Compound & Space group & System & Theory & Result \\
\hline
MoVB$_{2}$ & Amm2, No. 38 & - & r2SCAN meta-GGA & density of states within about 0.2 eV of the Fermi energy 0.439 states/eV per atom; average Fermi velocity 4.633 10⁵ m/s \\
Ag6In2SnSb & P-6m2 & - & GAM & density of states within about 0.2 eV of the Fermi energy 0.387 states/eV per atom \\
V$_{5}$Ge & Cmmm, No. 65 & - & r2SCAN meta-GGA & density of states within about 0.2 eV of the Fermi energy 0.825 states/eV per atom \\
Ni$_{2}$PdCoSi$_{4}$ & Pm, No. 6 & (001) plane strained biaxially by -3% & MS-B86bl & density of states within about 0.2 eV of the Fermi energy 0.253 states/eV per atom; energy difference ΔE with respect to the unstrained lattice 23.61 meV/atom; average in-plane normal stress (+ tensile, − compressive) -10.38 GPa \\